Simulation summary

With LAK on r²SCAN geometries, we obtain for an O atom (bonded to 2 In and 2 Ga; to 1 In and 2 Ga without the defect; 2.61 Å from the defect) at interstitial H (charge -1; as H on metal; nearest metals Ga at 1.5 Å, Zn at 2.7 Å, Ga at 2.8 Å, Ga at 3.0 Å and In at 3.0 Å) in amorphous InGaZnO4 with a low mass density of 5.24 g cm⁻³ (remark: such values missed their lab check; a learned potential made the glass; usually not the lowest form at this charge) a ¹⁷O NMR quadrupolar coupling parameter C_Q of -2.28 MHz.